Calculated properties

magnesium metasilicate(001) (space group C2/m), film thickness 11.0 Å by revPBE => calculated band gap 2.78 eV; vs experiment: bulk MgSiO3 (enstatite, Pbca): band gap 8.8 eV (300 K, normal-incidence specular reflectance)
Al1 B2 N3(100) (space group I-4m2), film thickness 8.1 Å by DFT (r2SCAN) => calculated band gap 1.80 eV
Al1 In3 N4 (space group P6_3mc) by DFT (PBEsol) => calculated band gap 0.59 eV
C3 Pb1 Si2 (space group Imm2) by GLLB-SC => calculated band gap 1.58 eV
I4 S1 Sb4 Se3 (space group Pm) by hybrid DFT (HSE06) => calculated band gap 1.89 eV
Pb3 S1 Te2(10-10) (space group P-3m1), film thickness 3.9 Å by HSE03 => calculated band gap 0.29 eV
Heusler VMn2Al (space group Fm-3m) by DFT (PBE) (remark: doubtful) => calculated band gap 0.00 eV
FeGa2S4 (space group P-3m1) by LDA (VWN) => calculated band gap 0.00 eV
C2 Si1 W1(11-20) (space group P3m1), film thickness 4.7 Å by DFT (PBE) => calculated band gap 0.00 eV
O6 Sn1 Sr2 Ti1 (space group Fm-3m) by HSE03 => calculated band gap 4.77 eV
Na2 Nb1 O6 Ta1 (space group P4/mmm) by HSE06@PBE => calculated band gap 3.55 eV
B2 In1 N3 (space group R-3c), isolated sheet, 3-layer slab by DFT (LDA) => calculated band gap 1.99 eV